Calculated properties

r²SCAN predicts that GaN in the flat-layer P6_3/mmc-type hexagonal structure (planarity imposed), with Zn on 8.33% and Hf on 8.33% of cation sites (epitaxial constraint: wurtzite-phase (0001), biaxial strain 0%, single quasirandom configuration, Ga₄₀Zn₄Hf₄N₄₈) (remark: not checked against measurements) has an energy relative to the wurtzite film of 446.7 meV per formula unit. GGA-PBEsol predicts that GaN in the flat-layer P6_3/mmc-type hexagonal structure (planarity imposed), 16.7% of cation sites occupied by In (epitaxial constraint: wurtzite-phase (0001), biaxial strain 0%, single quasirandom configuration, Ga₄₀In₈N₄₈) (remark: not checked against measurements) has an energy relative to the wurtzite film of 527.0 meV per formula unit. r2SCAN+rVV10 gives AlN in the flat-layer P6_3/mmc-type hexagonal structure (planarity imposed), 33.3% of cation sites occupied by Y (epitaxial constraint: wurtzite-phase (0001), biaxial strain +3%, single quasirandom configuration, Al₃₂Y₁₆N₄₈) (remark: not checked against measurements) an energy relative to the wurtzite film of 193.5 meV per formula unit. r2SCAN+rVV10 predicts that layered hexagonal (held flat) Al0.75Sc0.25N with Si on 6.25% of the cation sites and compensating vacancies on 2.08% of the cation sites (clamped to the wurtzite phase's (0001) plane at +2% biaxial strain, one quasi-random Al32Sc12Si3N48 cell) (remark: not checked against measurements) has an energy relative to the wurtzite film of 170.3 meV per formula unit. HSE06 on r2SCAN+rVV10 geometries gives O-doped layered hexagonal Al₀.₇₅Sc₀.₂₅N, held flat, with O on 6.25% of anion sites and 2.08% of cation sites vacant for compensation (epitaxial constraint: wurtzite-phase (0001), biaxial strain -3%, single quasirandom configuration, Al₃₅Sc₁₂N₄₅O₃) (remark: not checked against measurements) an energy relative to the wurtzite film of 505.3 meV per formula unit.